According to optB88-vdW//rev-vdW-DF2, chd adsorbed on Ru(0001) precovered with 1.3 PhEt per nm² (1.59 nm² cell, PhEt: ethylbenzene, chd: 1,3-cyclohexadiene) (remark: the same calculation in rev-vdW-DF2 missed its lab check on clean surfaces) has a surface binding energy of the adsorbate, Eb (negative if bound) of -1.92 eV.

At the r2SCAN+rVV10 level, the reaction Ga(C2H5)2* + F* + Zn(C2H5)2(g) → Ga(C2H5)3* + ZnF(C2H5)(g) at the added Ga atom (originally bonded to 6 F) on GaF₃(011̄2) surface with one added formula unit of GaF₃ (2.01 nm² slab cell) (remark: not checked against measurements; a state may be metastable) shows a reaction energy of the ligand's uptake of 0.56 eV.

At the r²SCAN level, B on Ge's site in alpha-quartz GeO2 (space group P3121) (charge -1, C2 symmetry) shows a mean separation of the defect's boron atom from 4 neighbouring oxygen atoms of 1.483 Å and a total spin moment m_spin of 0 Bohr magnetons.

At the r2SCAN on HSE06 geometries level, Co replacing B in cubic boron nitride (space group F4̄3m, cubic) (charge +1, spin 1/2, about Cs symmetry, nucleus: N with 3 B at 1.52 to 1.56 Å and 1 Co at 1.74 Å, 1.74 Å from the atom with the most spin) shows a ¹⁴N quadrupole coupling constant e²qQ/h of -0.76 MHz and a local spin population from Voronoi analysis of 0.124 electrons.

According to HSE06 on r2SCAN geometries, CdTe (F-43m) with Li on 6.25% of the Cd sites (9.0×10²⁰ cm⁻³) (periodic array of neutral dopants, at the undoped r2SCAN+rVV10 lattice, no spin-orbit coupling) (remark: not checked against measurements) has a height of the valence-band maximum (VBM) above the Fermi energy of 0.198 eV and an εc − εF of 1.853 eV.

According to r²SCAN, a Zn atom (bonded to 4 O; 3.88 Å from the defect) at interstitial H (charge -1; as a hydroxyl; nearest metals Zn at 2.4 Å, Zn at 2.4 Å, Ga at 2.5 Å, Zn at 2.9 Å and Zn at 3.1 Å) in a-GaZnO (Ga:Zn = 1:2) (remark: not checked against measurements; a learned potential made the glass; metals trap two of the electrons, and in HSE06 such forms are almost never as stable as charge +1; includes a lasting rearrangement of the glass; without the cell's charged background, about 0.2 eV higher per unit of positive charge; with the core hole its sign may differ) has an initial-state zinc 1s core-electron binding energy minus its mean value in the film without defects of 0.06 eV and a Zn 1s BE shift (initial state only, same atom, defective minus pristine) of 0.22 eV.

According to HSE06 on r2SCAN geometries, an In atom (with a share of the trapped electrons; neighbours O at 2.16, 2.28 and 2.52 Å; nearest metal Ga at 3.02 Å; 2.48 Å from the defect) at interstitial H (charge -1; as a hydroxyl; nearest metals In at 2.5 Å, Zn at 2.6 Å, In at 2.7 Å, In at 2.7 Å and Zn at 2.8 Å) in amorphous In-Ga-Zn-O (In:Ga:Zn = 1:2:1) (remark: such values missed their lab check, which had only other elements; a learned potential made the glass; it may ionize in a larger cell; metals trap two of the electrons, and in HSE06 such forms are almost never as stable as charge +1; includes a lasting rearrangement of the glass; the sign means little, as η is near 1) has a quadrupole coupling constant C_Q of ¹¹⁵In of -282 MHz and a quadrupolar asymmetry parameter ηQ of 0.95.

At the r2SCAN+rVV10 level, the reaction N-H* + Ti(OEt)4 → N-Ti(OEt)3* + EtOH (first ligand exchange) on β-Si3N4(0001) with 6.0 NH2 and 6.0 NH per nm² (1.50 nm² cell) shows an E_HOMO (slab, vs. vacuum, before reaction) of -4.24 eV, a lowest unoccupied eigenvalue of the slab prior to the step (E_vac = 0) of -0.54 eV and a μz(TS) − μz(initial surface) per cell with z pointing out of the surface of -0.01 e Å.

According to ωB97M-V//ωB97X-D3(BJ), gaseous YCp2(SiH3) (name: bis(cyclopentadienyl)(silyl)yttrium) (remark: not checked against measurements) has a vertical IP of 7.71 eV, an IP_ad (cation rearranges during geometry optimization) of 7.02 eV, a VEA of 0.35 eV, an adiabatic electron affinity (EA_a) of 0.51 eV and a vertical detachment energy of the anion of 0.56 eV.

At the HSE06 ΔSCF on r2SCAN+rVV10 geometries level, an F atom (in C4F5; bonded to C; F-C 1.36 Å) of reacted hexafluorobutadiene (split into C4F5 (on Si) and F (on Si)) on Si(100)-(2×1), with one H on each dimer atom (coverage 0.85 per nm²) (remark: not checked against measurements; other products may be lower) shows a F 1s BE shift from gas-phase C₄F₆ F bonded to C with a 1.35 Å F–C bond of -1.99 eV.

According to HSE06 on r2SCAN geometries, an O atom (bonded to 4 Zn at 1.96 to 2.06 Å) (the lower in coupling of 2 such) in a-GaZnO (Ga:Zn = 1:5) (melt-quench model no. 5, without defects) (remark: such values missed their lab check; a learned potential made the glass) has a C_Q(¹⁷O) of 2.25 MHz.

According to ωB97M-V//ωB97X-D3(BJ), the gas-phase dissociative electron attachment e⁻ + HfCl4(NCMe) → HfCl3(NCMe) + Cl⁻ (NCMe: acetonitrile) (remark: not checked against measurements) has a reaction threshold energy from thermochemistry at 0 K of 1.01 eV.

At the RPBE on rescaled r2SCAN geometries level, the Mn-F pair (Mn on Co's site and F off-centre on a vacant Co site) in cubic cobalt (space group Fm3̄m, cubic) (cell with 108 lattice sites, actual separation 3.76 Å, nominal site separation 4.30 Å, 2 bridging host atoms, F 4-fold coordinated to Co) (remark: the same calculation in r2SCAN missed its lab check on indium's pairs in Cu and Ag; may include binding to the vacancy beside F) shows a binding energy Eb (positive values indicate an attractive interaction) of 0.022 eV.

At the r²SCAN level, an O atom (bonded to 4 Zn; 3.49 Å from the defect) at interstitial H (charge +1; as a hydroxyl; nearest metals Zn at 2.4 Å, Zn at 2.5 Å, Zn at 2.5 Å, Zn at 2.6 Å and Zn at 2.6 Å) in a-InZnO (In:Zn = 1:5) (remark: such values missed their lab check; a learned potential made the glass; includes a lasting rearrangement of the glass) shows a C_Q(¹⁷O) of -0.91 MHz and a quadrupolar asymmetry parameter ηQ of 0.75.

At the RPBE level, hexagonal AlNTi₂ (space group P6₃/mmc, hexagonal) (MAX structure, stretched along [101̄0] with every other stress component held at zero) shows a true tensile stress σ at ε = 1% of 2.61 GPa, a true tensile stress σ at ε = 2.5% of 6.21 GPa, a true tensile stress σ at ε = 5% of 11.2 GPa, a true tensile stress σ at ε = 7.5% of 15.0 GPa, a true tensile stress σ at ε = 10% of 17.7 GPa and a true tensile stress σ at ε = 12.5% of 19.6 GPa.

According to ωB97M-V/SMD//B3LYP-D4, the intermediate in the aqueous cleavage of the Si-Si bond of SiF3-SiH2F (a cluster model of silicon) by water (3 further explicit waters, in pure water, associative path; at this point: adduct) has a Wiberg bond order (WBO) of the silicon–silicon bond to the leaving group of 0.85, an IAO partial charge of the central Si of 1.64 e, a net atomic charge of the leaving Si from IAO population analysis of 0.78 e and a Si–O Wiberg index for the newly created bond of 0.66.

At the HISS level, an O vacancy with added 2 F near the interface of Al2O3 on GaN(0001) (1.1 Å into the amorphous Al2O3 from interface 2, the N face, (000-1), of GaN against Al2O3) (remark: one site in one model; shallow levels aren't counted) shows a defect charge q stable over the whole GaN bandgap of 0.00 e.

At the harmonic transition-state theory on optB88-vdW//rev-vdW-DF2 level, the reaction Sc(cyclo[CCHCHCHCH])(Me-amd)(Cp)* → Sc(Me-amd)(Cp)* + cyclo[CCHCHCHCH]* on Sc/Si-terminated ScSi(010) (axes c < a < b) (Me-amd: N,N'-dimethylacetamidinate) (remark: the same calculation in rev-vdW-DF2 missed its lab check on barriers; the saddle is mainly another motion than the bond's breaking) shows a log10 of the site-normalized backward rate constant in s⁻¹ at unit coverages, 300 °C of 9.8.

At the DFT-LDA level, polar orthorhombic (Pca21) Hf0.5Zr0.5O2 with Pr on 6.25% of the cation sites and compensating vacancies on 1.56% of the O sites (stress-free, one quasi-random Hf15Zr15Pr2O63 cell, lowest unconstrained path found for polarization reversal in 32 formula units) (remark: not checked against measurements) shows an energy barrier for polarization reversal of 41.0 meV per formula unit.

According to rev-vdW-DF2, subsurface F_i at the Ru/Si-terminated CsCl-type RuSi(110) surface (adsorbate density 5.5 F nm⁻² (4/cell), lowest-energy position of the weakest-bound atom for depths from 2.15 to 4.3 Å, remaining adsorbates on the surface) (remark: this method missed its lab check on pure metals; a host atom moved far off its site; metastable, as a structure with a displaced host atom lies lower; reference state: metastable, as a structure with another adatom moved lies lower) has an energy with respect to surface-adsorbed F of 4.37 eV.

According to r²SCAN, silver interstitial in amorphous Zn₂SiO₄ (in charge state -1, EF = (E_VBM + E_CBM)/2, averaged over the most favourable site per cell) (remark: not checked against measurements; a learned potential made the glass) has an E_sol vs. bulk Ag of 2.70 eV and a solution energy relative to a free Ag atom of -0.18 eV.

At the optB88-vdW//rev-vdW-DF2 level, N(CH₃)₂-precovered (3.9 nm⁻²), Si-terminated TaSi₂(101̄2) with adsorbed SiH₃SiHSiH₃ (slab cell with a surface area of 1.53 nm²) (remark: the same calculation in rev-vdW-DF2 missed its lab check on clean surfaces; the layer rearranges into a higher form than its reference, and a lower one may exist; an adsorbed state may be short-lived; an adsorbate has partly split) shows a coverage-induced change in adsorption energy from the clean surface (positive if weaker) of 0.97 eV.

At the r²SCAN level, S replacing O in zinc oxide (charge 0, C3v symmetry, local vibrational mode: the highest of 2, 2-fold degenerate, in a phonon gap) (remark: its lab check passed, but had no case like this) shows a harmonic wavenumber ν̃ of 360 cm-1 and a vibrational frequency in the harmonic approximation with the defect's sulfur-32 replaced by sulfur-34 of 352 cm-1.

At the HSE level, P_S in free-standing monolayer 2H-WS₂ under 2% biaxial compressive strain shows a favored charge state with the Fermi energy at the gap centre of -1 e, a most positive thermodynamically stable charge of 0.00 e and a lowest thermodynamically stable charge state of -1 e.